Compound, Space group, Method, Correction by AFQMC to the volume [%]
YAlCO, P63mc, AFQMC on the volume (against r2SCAN), 0.1
icosahedral boron arsenide (B6As), -, AFQMC on the volume (against r2SCAN), -0.1
CaLi2O2, P-3m1, AFQMC on the volume (against r2SCAN+rVV10), 1.8
Al3GaN4, Pm, AFQMC on the volume (against r2SCAN), 1.0
cubic antiperovskite Ca3SbN, -, AFQMC on the volume (against r2SCAN), 0.2
NaCaIrH6, F-43m, AFQMC on the volume (against r2SCAN), -0.8
ScAl2CON, R3m, AFQMC on the volume (against r2SCAN), 0.4